First-principles data

With DD-PBE0 on HSE06 geometries, we obtain for a defect pair of a N-on-O substitution and a Ta-on-Zr substitution (N_O–Ta_Zr) in monoclinic zirconium oxide (charge -1, spin 1/2, on the O site with 4 Zr at a mean 2.21 Å, about C1 symmetry, nucleus: Zr with 6 O at 2.07 to 2.32 Å and 1 N at 2.19 Å, 3.26 Å from the atom with the most spin) (remark: hardly checked against measurements for such a metal; the isotropic part is numerically unsure by about 3 MHz; the isotropic part lacks core polarization) an isotropic ⁹¹Zr hyperfine coupling a of 13.7 MHz.